Computed values

crystal, system, functional, remark, ⁷¹Ga NMR quadrupolar coupling parameter C_Q [MHz]
amorphous InGaZnO4 quenched at 3 K/ps, "Ga atom (bonded to 4 O; 3.17 Å from the defect) at an O vacancy holding two H (charge +2; as one H on metal and a hydroxyl; the missing O was bonded to 2 In and 1 Zn; nearest metals In at 2.1 Å, Zn at 2.1 Å, In at 2.2 Å, Ga at 2.9 Å and Zn at 3.4 Å)", LAK on r2SCAN geometries, such values missed their lab check; a learned potential made the glass, -18.9